Ta9S5 (Aem2, #39) by r²SCAN => calculated band gap 0.00 eV
Na3HgRu4O12 (R3) by r²SCAN => ΔE_f -1.24 eV/atom
Pd2Cu8AgAu13 (Cmm2) by r²SCAN => shear modulus G 37 GPa, Young's modulus E 103 GPa
Ba2Ca2MgSi2N6 (C2/c, #15) by HSE06 => calculated min. direct gap 3.50 eV
CsBaSr2Mg7Al9N16(3-10) surface (P1, #1) by r²SCAN (remark: may be polar) => E_surf 1.27 J/m^2
Ta2FeOsAl2 (C2/m), (10-1) surface by r²SCAN => E_surf 2.58 J/m^2
TiV9O25(001) surface (P-1, #2), on: anion by r2SCAN+U => E_ads(H) on an anion -3.00 eV
ErCuZn2O4(10-10) surface (P-3m1, #164) by r²SCAN (remark: 4f levels left out) => IP 4.58 eV
Cr5S9 (R-3m, #166) by r²SCAN => shear modulus G 33 GPa, Young's modulus E 81 GPa
NaTaN2(10-14) surface (R-3m, #166) by r²SCAN => IP 4.22 eV
Na5Au3Hf4O12 (Cmcm, #63) by r²SCAN => V/N 13.5 Å3/atom
Ag7NiAl7HfTe16 (P2) by HSEsol => V/N 29.4 Å3/atom